Within r2SCAN, Ca2La2MgTi3O12 in P1 is found to have a net magnetic moment μ of 0.0 μB/atom. Rb8Na15AgSb8Se32 in I-4 was studied in HSE06, where its mean atomic volume equals 33 Å³/atom.